Simulation summary

1. CoB2SnO6 (space group R-3): mBEEF maximum site-projected spin moment 2.714 Bohr magnetons
2. triclinic CoFe5 (space group P-1, #2): SevenNet-0 (machine-learned potential) average volume per atom 11.4 A^3/atom
3. SrNbO3 (space group Pnma), (001) surface, 5.7 Å film: r2SCAN (remark: doubtful) density of electronic states g(E) within roughly 0.2 eV on either side of the Fermi level 0.422 states/eV per atom
4. FeCo2AlC (space group P2/m), Mo substituting for Fe, 1 in 6: PBEsol density of electronic states g(E) within roughly 0.4 eV on either side of the Fermi level 0.844 states/eV per atom, spin polarization P close to the Fermi level -19.35 %, net μ_spin per cell 7.005 Bohr magnetons, maximum site-projected spin moment 0.534 Bohr magnetons
5. BaSrTe2 (space group R3m), (11-20) surface, 4.7 Å film: HSE06 surface energy 0.44 J/m2
6. monoclinic Sn3Ge2S2Se8 (space group Cm, #8), sheet, 2 monolayers: LDA (remark: doubtful) VBM depth below vacuum 6.05 eV
7. tetragonal GaB4P4Sb (space group I-4, #82), neutral H_{i}, 30-atom supercell, referenced to the pure elements: r2SCAN+D4 (remark: doubtful: it includes the strain energy of another functional's geometry) E_f 1.96 eV
8. monoclinic GeSi5 (space group P2/c, #13), (0 0 1) surface, 4.1 Å slab, dangling bonds saturated with H: LDA VBM depth below vacuum 5.82 eV